DFT results

| formula | case | theory | remark | result |
|---|---|---|---|---|
| anti-aligned PtS₂ bilayer with a lateral offset midway between those of AbC AcB and AbC BaC stacking | stacking written from the bottom layer up, anion sites capitalized | rev-vdW-DF2 | not checked against measurements; sensitive to the choice of valence shells | energy relative to AbC AcB stacking 25.22 meV per unit cell; interlayer spacing between the facing atomic planes 2.942 Å |
| antiparallel bilayer of HfS2 with its upper layer shifted 1/6 of the cell's long diagonal from AbC CbA stacking | at -4% biaxial strain, sites lettered from the bottom, anions in capitals, AbC AcB is at 1/3 | r2SCAN+rVV10 | not checked against measurements | energy relative to AbC AcB stacking 35.55 meV per unit cell; interlayer spacing between the facing atomic planes 3.334 Å; electrostatic potential step (vacuum above minus below) 14.2 mV |
| double-layer SnSe₂ with a 180° interlayer rotation and atomic planes stacked AbC CbA from bottom to top | -4% in-plane biaxial strain, sites labeled bottom to top, uppercase for anions and lowercase for cations | optB86b-vdW | not checked against measurements; sensitive to the choice of valence shells | energy relative to AbC AcB stacking 83.76 meV per unit cell; interlayer spacing between the facing atomic planes 3.758 Å |
| an antiparallel bilayer of ZrSe2 midway between AbC AcB and AbC BaC stacking | at +4% biaxial strain, sites lettered from the bottom, anions in capitals | r2SCAN+rVV10 | not checked against measurements | energy relative to AbC AcB stacking 14.18 meV per unit cell; interlayer spacing between the facing atomic planes 3.262 Å |